First-principles data

1. MoGeAs [No. 153]: DFT (LDA) electronic density of states near the Fermi level (within about 0.2 eV) 0.692 states/eV per atom
2. HfCuSn [P63mc], -1% uniaxial strain along [1-100]: DFT-r2SCAN electronic density of states near the Fermi level (within about 0.2 eV) 0.360 states/eV per atom, E_strain 0.958 meV per atom, longitudinal stress in uniaxial tension (+) or compression (−) -1.680 GPa
3. MoP [P-6m2], +1% biaxial strain in the (0001) plane: WC electronic density of states near the Fermi level (within about 0.2 eV) 0.417 states/eV per atom, average Fermi velocity 5.889 10⁵ m/s, E_strain 3.486 meV per atom, average in-plane stress (tensile positive) 3.645 GPa
4. Ni2In3 [No. 164], uniaxially strained by +1.6% along [11-20]: r2SCAN+rVV10 electronic density of states near the Fermi level (within about 0.2 eV) 0.315 states/eV per atom, E_strain 1.815 meV per atom, longitudinal stress in uniaxial tension (+) or compression (−) 2.044 GPa
5. BaCaPdGa [No. 160]: DFT-HSE06 electronic density of states near the Fermi level (within about 0.2 eV) 0.827 states/eV per atom
6. Sc2Ni2Si [No. 71], -2.25% (001) biaxial strain, out-of-plane dimension fixed: DFT-r2SCAN electronic density of states near the Fermi level (within about 0.2 eV) 0.738 states/eV per atom, E_strain 17.69 meV per atom, average in-plane stress (tensile positive) -8.673 GPa
7. NaAgAsCl6 [No. 5]: r2SCAN+SOC (remark: doubtful: the average over energy may be far from the value at the Fermi level itself, and can even change the other way) electronic density of states near the Fermi level (within about 0.2 eV) 0.555 states/eV per atom
8. ZnTiPt6 [P4/mmm]: r2SCAN-L electronic density of states near the Fermi level (within about 0.2 eV) 0.682 states/eV per atom
9. Fe2P-type Pd2Ge, ε_biax = -2% in the (0001) plane: DFT-r2SCAN electronic density of states near the Fermi level (within about 0.2 eV) 0.212 states/eV per atom, E_strain 5.361 meV per atom, average in-plane stress (tensile positive) -2.685 GPa
10. cadmium monoxide [No. 225], ε_biax = +1.6% in the (001) plane: DFT-r2SCAN electronic density of states near the Fermi level (within about 0.2 eV) 0.041 states/eV per atom, E_strain 4.183 meV per atom, average in-plane stress (tensile positive) 3.088 GPa
11. PbPtO4 [No. 65], keeping the SnPtO4 lattice: optB86b-vdW electronic density of states near the Fermi level (within about 0.2 eV) 0.128 states/eV per atom
12. rock-salt titanium(III) nitride, ε_biax = -1.2% in the (111) plane: DFT-r2SCAN electronic density of states near the Fermi level (within about 0.2 eV) 0.399 states/eV per atom, average Fermi velocity 7.352 10⁵ m/s, direction-averaged ω_p 7.974 eV, ħω_p,ab 8.028 eV, unscreened plasma frequency along c 7.864 eV, ρ_0λ averaged over transport directions 5.941 10⁻¹⁶ Ω m²; vs experiment: unstrained TiN (Fm-3m): plasma energy = 7 eV
13. C15 NbCr2 [No. 227], ε_biax = +1.5% in the (001) plane: r2SCAN+rVV10 electronic density of states near the Fermi level (within about 0.2 eV) 0.961 states/eV per atom, E_strain 4.074 meV per atom, average in-plane stress (tensile positive) 3.099 GPa
14. WMoIrCo [No. 47], +2.4% (001) biaxial strain, out-of-plane dimension fixed: DFT-PBEsol electronic density of states near the Fermi level (within about 0.2 eV) 0.572 states/eV per atom, average Fermi velocity 5.589 10⁵ m/s, E_strain 33.94 meV per atom, average in-plane stress (tensile positive) 15.64 GPa
15. Pt5Au [No. 123], ε_biax = +1.2% in the (001) plane: DFT-PBEsol electronic density of states near the Fermi level (within about 0.2 eV) 1.477 states/eV per atom, E_strain 2.395 meV per atom, average in-plane stress (tensile positive) 1.999 GPa
16. RhAg2 [I4/mmm]: DFT-r2SCAN electronic density of states near the Fermi level (within about 0.2 eV) 0.690 states/eV per atom, average Fermi velocity 4.937 10⁵ m/s, spin polarization P close to the Fermi level -50.75 %, largest on-site spin moment 0.834 μB, direction-averaged ω_p 6.444 eV, ħω_p,ab 6.877 eV
17. Cd2SeTe [No. 59]: DFT (LDA) electronic density of states near the Fermi level (within about 0.2 eV) 0.134 states/eV per atom
18. Y6Al2N [No. 225]: DFT-HSE06 (remark: doubtful: the average over energy may be far from the value at the Fermi level itself, and can even change the other way) electronic density of states near the Fermi level (within about 0.2 eV) 0.681 states/eV per atom
19. WTa3C4 [No. 38]: DFT-r2SCAN electronic density of states near the Fermi level (within about 0.2 eV) 0.437 states/eV per atom
20. AgIn2SnBi [P3m1]: rVV10 electronic density of states near the Fermi level (within about 0.2 eV) 0.512 states/eV per atom
21. Pd4Mo [R-3m]: DFT-HSE06 electronic density of states near the Fermi level (within about 0.2 eV) 0.463 states/eV per atom
22. Rh5Ni [P4/mmm], at 4 GPa: SG4 electronic density of states near the Fermi level (within about 0.2 eV) 1.414 states/eV per atom
23. Ba2IrZnN [No. 123], uniaxially strained by +2% along [110]: DFT (LDA) electronic density of states near the Fermi level (within about 0.2 eV) 0.496 states/eV per atom
24. ThCr2Si2-type BaRu2As2: r2SCAN+rVV10 electronic density of states near the Fermi level (within about 0.2 eV) 0.341 states/eV per atom